Calculated properties

With RPBE, we obtain for an ordered alloy formed by replacing 1 out of every 8 Ti atoms with W in titanium nitride (TiN) (Fm-3m) (neutral Ti7WN8 cell of symmetry Fm-3m, in tension along [100], other stresses relaxed) (remark: not checked against measurements; earlier instabilities weren't tested; the pure host has one before its peak) a theoretical tensile strength, taken at the first true-stress peak of 28.1 GPa and a critical engineering strain εc at peak tensile stress of 12.5 %.
With r2SCAN, we obtain for tungsten carbide (WC) (P-6m2) (WC prototype, [10-11] tensile loading, all other stresses zero) (remark: this method missed its lab check) a theoretical tensile strength, taken at the first true-stress peak of 48.4 GPa and a normalised ideal strength σid/E of 0.071.
With PBEsol, we obtain for an ordered alloy formed by replacing 1 out of every 16 Ge atoms with As in germanium (Ge) (Fd-3m) (neutral Ge15As supercell, space group F-43m, uniaxial tension along [111], all other stress components relaxed) (remark: not checked against measurements; earlier instabilities weren't tested) a theoretical tensile strength, taken at the first true-stress peak of 12.0 GPa, a critical engineering strain εc at peak tensile stress of 18.6 % and a Δσ_ideal/σ_ideal(pure host) of -11.4 %.
Calculations on rhenium (Re) (P63/mmc) (under [0001] uniaxial tensile stress) with RPBE (remark: the same calculation in r2SCAN missed its lab check; in r2SCAN the structure is unstable, or nearly so, even before it's strained; earlier instabilities weren't tested) yield a theoretical tensile strength, taken at the first true-stress peak of 52.8 GPa.
With PBEsol, we obtain for tungsten (W) (Pm-3n) (A15 phase, under uniaxial tensile stress along [110]) (remark: the same calculation in r2SCAN missed its lab check; in r2SCAN an instability sets in before the peak) a theoretical tensile strength, taken at the first true-stress peak of 35.3 GPa.
Calculations on cadmium selenide (CdSe) (F-43m) (under [111] uniaxial tensile stress) with r2SCAN (remark: this method missed its lab check) yield a theoretical tensile strength, taken at the first true-stress peak of 8.64 GPa and a normalised ideal strength σid/E of 0.145.
Calculations on Ni2Al3 (P-3m1) (D5₁₃, tension along [2-1-10] with the transverse and shear stresses relaxed to zero) with r2SCAN (remark: this method missed its lab check; in r2SCAN an instability sets in before the peak) yield a theoretical tensile strength, taken at the first true-stress peak of 27.4 GPa and a normalised ideal strength σid/E of 0.115.
Calculations on vanadium trialuminide (VAl3) (I4/mmm) (D0₂₂, uniaxial tension along [001], other stresses relaxed) with RPBE (remark: the same calculation in r2SCAN missed its lab check; in r2SCAN an instability sets in before the peak) yield a theoretical tensile strength, taken at the first true-stress peak of 27.6 GPa.
Calculations on CuI (F-43m) (in tension along [111], other stresses relaxed) with HSE06 on r²SCAN geometries (remark: the same calculation in r2SCAN missed its lab check; the functionals may not fail in the same way) yield a tensile σ_ideal (estimated at r2SCAN ε_peak) of 5.53 GPa.
Calculations on silicon carbide (SiC) (P63mc) (6H polytype, [10-10] uniaxial tension, all other stress components zero) with PBEsol (remark: the same calculation in r2SCAN missed its lab check) yield a theoretical tensile strength, taken at the first true-stress peak of 52.2 GPa.
With HSE06 on r²SCAN geometries, we obtain for boron arsenide (BAs) (F-43m) (relaxed [111] tensile loading at a fixed hydrostatic pressure of 8 GPa, with the pressurized crystal as the stress and strain reference) (remark: not checked against measurements) a tensile σ_ideal (estimated at r2SCAN ε_peak) of 40.2 GPa.
Calculations on cobalt aluminide (CoAl) (Pm-3m) (relaxed [111] tensile loading at a fixed hydrostatic pressure of 4 GPa, with the pressurized crystal as the stress and strain reference) with PBEsol (remark: not checked against measurements) yield a theoretical tensile strength, taken at the first true-stress peak of 32.3 GPa and a critical engineering strain εc at peak tensile stress of 25 %.